## cubic BaSnO3 (Pm-3m, #221), +2.4% biaxial strain in the (110) plane, other dimensions held
PET-OMAD-S (machine-learned potential) results
lowest ω_opt(Γ) (< 0 if imaginary): 88.69 cm-1